First-principles data

D03 triiron silicide (at 5 GPa) was studied in DFT (PBEsol), where its calculated band gap equals 0.00 eV. In experiments on Fe3Si (Fm-3m) at ambient pressure, the band gap is 0 eV (metallic, no gap). Within AM05, cubic rubidium hexafluoromanganate(IV) (+1.6% biaxial strain in the (111) plane) is found to have a calculated band gap of 2.41 eV. B2 TaMo (+1.5% biaxial strain in the (111) plane, other dimensions held) was studied in revPBE, where its calculated band gap equals 0.00 eV. Ta2MoCo9 [R3m, #160] (+1.6% biaxial strain in the (0001) plane, other dimensions held) was studied in revPBE, where its calculated band gap equals 0.00 eV. Within DFT (r2SCAN), MgHg3Zn2S6 [P3m1, #156] (-2.25% uniaxial strain along [0001], other dimensions held) is found to have a calculated band gap of 0.76 eV. Within PBEsol0, Sc2O3 [R3m] is found to have a calculated band gap of 5.30 eV. In the lab, Sc2O3 (Ia-3) shows a band gap of 6.0 eV (approximate). Within PBEsol0, HfSnO4 [Pmma, #51] (-3% biaxial strain in the (100) plane) is found to have a calculated band gap of 5.62 eV. CsPbFBr2 [P4/mmm, #123] was studied in PBE0@PBE, where its calculated band gap equals 3.04 eV.